{"formula": "Sr3YIrO6", "sg": "R-3c", "xc": "r²SCAN", "Y 4d PDOS per atom integrated over occupied states": 1.3, "occupied Y 4d band center relative to the valence band maximum [eV]": -3.93, "Ir 5d PDOS per atom integrated over occupied states": 7.1, "occupied Ir 5d band center relative to the valence band maximum [eV]": -2.59, "O 2p PDOS per atom integrated over occupied states": 5.1, "occupied O 2p band center relative to the valence band maximum [eV]": -3.54}
{"formula": "BaNi", "sg": "P63/mmc, hexagonal", "xc": "r2SCAN+rVV10", "Ba 5p PDOS per atom integrated over occupied states": 6.0, "E_F-referenced center of mass of the occupied Ba 5p partial DOS [eV]": -14.01, "Ni 3d PDOS per atom integrated over occupied states": 9.0, "E_F-referenced center of mass of the occupied Ni 3d partial DOS [eV]": -1.72}
{"formula": "Tl2CaPaS4", "sg": "P2/m, monoclinic", "xc": "r2SCAN+rVV10", "S 3p PDOS per atom integrated over occupied states": 4.7, "E_F-referenced center of mass of the occupied S 3p partial DOS [eV]": -3.92}
{"formula": "Ba3Ga2TiO8", "sg": "P-3m1, trigonal", "xc": "r²SCAN", "Ti 3d PDOS per atom integrated over occupied states": 2.0, "occupied Ti 3d band center relative to the valence band maximum [eV]": -3.33, "O 2p PDOS per atom integrated over occupied states": 5.1, "occupied O 2p band center relative to the valence band maximum [eV]": -1.94}
{"formula": "C4H14F5N2Sc", "sg": "Ibam, orthorhombic", "xc": "r2SCAN+rVV10", "C 2p PDOS per atom integrated over occupied states": 3.1, "occupied C 2p band center relative to the valence band maximum [eV]": -2.96, "F 2p PDOS per atom integrated over occupied states": 5.6, "occupied F 2p band center relative to the valence band maximum [eV]": -1.12}
{"formula": "Ca2Pd3Zn", "sg": "R-3m", "xc": "r²SCAN", "Pd 4d PDOS per atom integrated over occupied states": 9.6, "E_F-referenced center of mass of the occupied Pd 4d partial DOS [eV]": -3.04, "Zn 3d PDOS per atom integrated over occupied states": 10, "E_F-referenced center of mass of the occupied Zn 3d partial DOS [eV]": -7.33}
{"formula": "NaGaSeS", "sg": "Cc, monoclinic", "xc": "r2SCAN+rVV10", "Ga 4s PDOS per atom integrated over occupied states": 1.0, "occupied Ga 4s band center relative to the valence band maximum [eV]": -7.15, "Ga 4p PDOS per atom integrated over occupied states": 1.7, "Se 4p PDOS per atom integrated over occupied states": 4.7, "occupied Se 4p band center relative to the valence band maximum [eV]": -1.63, "S 3p PDOS per atom integrated over occupied states": 4.8}
{"formula": "Mo2CrB2", "sg": "Immm", "xc": "r²SCAN", "Mo 4d PDOS per atom integrated over occupied states": 5.1, "E_F-referenced center of mass of the occupied Mo 4d partial DOS [eV]": -3.35, "Cr 3d PDOS per atom integrated over occupied states": 5.1, "E_F-referenced center of mass of the occupied Cr 3d partial DOS [eV]": -2.51, "B 2p PDOS per atom integrated over occupied states": 2.5, "E_F-referenced center of mass of the occupied B 2p partial DOS [eV]": -4.58}
{"formula": "HfNiAs", "sg": "P-6m2", "xc": "r²SCAN", "As 4p PDOS per atom integrated over occupied states": 3.8, "E_F-referenced center of mass of the occupied As 4p partial DOS [eV]": -4.87}
{"formula": "C3H8N10O4", "sg": "P-1, triclinic", "xc": "r2SCAN+rVV10", "N 2p PDOS per atom integrated over occupied states": 3.2, "occupied N 2p band center relative to the valence band maximum [eV]": -4.73}
{"formula": "CuNi2IrO6", "sg": "P1, triclinic", "xc": "r2SCAN+U", "O 2p PDOS per atom integrated over occupied states": 5.0, "occupied O 2p band center relative to the valence band maximum [eV]": -3.84}
{"formula": "K2Cd2O3", "sg": "P21/c", "xc": "r²SCAN", "K 3p PDOS per atom integrated over occupied states": 6.0, "occupied K 3p band center relative to the valence band maximum [eV]": -12.79, "Cd 4d PDOS per atom integrated over occupied states": 9.9, "occupied Cd 4d band center relative to the valence band maximum [eV]": -6.75, "O 2p PDOS per atom integrated over occupied states": 5.3, "occupied O 2p band center relative to the valence band maximum [eV]": -1.38}
{"formula": "Sr2Zn4GaAl3", "sg": "P-4m2, tetragonal", "xc": "r²SCAN", "Al 3p PDOS per atom integrated over occupied states": 3.1, "E_F-referenced center of mass of the occupied Al 3p partial DOS [eV]": -2.30}
{"formula": "Sc2MgRh4Ga", "sg": "R-3m, rhombohedral", "xc": "r²SCAN", "Ga 4p PDOS per atom integrated over occupied states": 2.2, "E_F-referenced center of mass of the occupied Ga 4p partial DOS [eV]": -3.39}
{"formula": "LuAuAl", "sg": "P-62m", "xc": "r²SCAN", "Lu 5d PDOS per atom integrated over occupied states": 2.2, "E_F-referenced center of mass of the occupied Lu 5d partial DOS [eV]": -2.79, "Lu 4f PDOS per atom integrated over occupied states": 14, "E_F-referenced center of mass of the occupied Lu 4f partial DOS [eV]": -5.03, "Au 5d PDOS per atom integrated over occupied states": 9.5, "E_F-referenced center of mass of the occupied Au 5d partial DOS [eV]": -5.61}
{"formula": "Ca2RhCu3Ge4", "sg": "P-4m2, tetragonal", "xc": "r²SCAN", "Ge 4p PDOS per atom integrated over occupied states": 3.3, "E_F-referenced center of mass of the occupied Ge 4p partial DOS [eV]": -3.28}
{"formula": "PdAu14In", "sg": "Amm2, orthorhombic", "xc": "r²SCAN", "In 5p PDOS per atom integrated over occupied states": 2.3, "E_F-referenced center of mass of the occupied In 5p partial DOS [eV]": -4.43}
{"formula": "K2LaReO6", "sg": "Fm-3m, cubic", "xc": "r²SCAN", "K 3p PDOS per atom integrated over occupied states": 6.0, "occupied K 3p band center relative to the valence band maximum [eV]": -12.03, "La 5d PDOS per atom integrated over occupied states": 1.2, "occupied La 5d band center relative to the valence band maximum [eV]": -2.48, "La 4f PDOS per atom integrated over occupied states": 0.2, "occupied La 4f band center relative to the valence band maximum [eV]": -1.53}
{"formula": "RbKNa2Li12Si4O16", "sg": "I4/m, tetragonal", "xc": "r²SCAN", "O 2p PDOS per atom integrated over occupied states": 5.3, "occupied O 2p band center relative to the valence band maximum [eV]": -1.85}
{"formula": "Sc3AuC", "sg": "Pm-3m, cubic", "xc": "r²SCAN", "Sc 3d PDOS per atom integrated over occupied states": 1.8, "E_F-referenced center of mass of the occupied Sc 3d partial DOS [eV]": -1.97, "Au 5d PDOS per atom integrated over occupied states": 9.6, "E_F-referenced center of mass of the occupied Au 5d partial DOS [eV]": -4.50, "C 2p PDOS per atom integrated over occupied states": 3.6, "E_F-referenced center of mass of the occupied C 2p partial DOS [eV]": -2.40}
{"formula": "RbMnGaF6", "sg": "P312", "xc": "r2SCAN+U", "Ga 4p PDOS per atom integrated over occupied states": 0.5, "occupied Ga 4p band center relative to the valence band maximum [eV]": -5.36, "F 2p PDOS per atom integrated over occupied states": 5.7, "occupied F 2p band center relative to the valence band maximum [eV]": -3.97}
{"formula": "C19H3Cl9N2S2", "sg": "P-1", "xc": "r2SCAN+rVV10", "C 2p PDOS per atom integrated over occupied states": 2.5, "occupied C 2p band center relative to the valence band maximum [eV]": -5.55, "H 1s PDOS per atom integrated over occupied states": 0.6, "occupied H 1s band center relative to the valence band maximum [eV]": -5.15, "N 2p PDOS per atom integrated over occupied states": 3.3, "occupied N 2p band center relative to the valence band maximum [eV]": -3.92}
{"formula": "CrN", "sg": "I4/m, tetragonal", "xc": "r²SCAN", "Cr 3d PDOS per atom integrated over occupied states": 4.6, "E_F-referenced center of mass of the occupied Cr 3d partial DOS [eV]": -3.11, "N 2p PDOS per atom integrated over occupied states": 4.0, "E_F-referenced center of mass of the occupied N 2p partial DOS [eV]": -5.49}
{"formula": "TaMn3Ni12", "sg": "P4/mmm, tetragonal", "xc": "r²SCAN", "Ta 5d PDOS per atom integrated over occupied states": 4.1, "E_F-referenced center of mass of the occupied Ta 5d partial DOS [eV]": -3.72, "Mn 3d PDOS per atom integrated over occupied states": 5.7, "E_F-referenced center of mass of the occupied Mn 3d partial DOS [eV]": -2.63, "Ni 3d PDOS per atom integrated over occupied states": 8.8, "E_F-referenced center of mass of the occupied Ni 3d partial DOS [eV]": -2.21}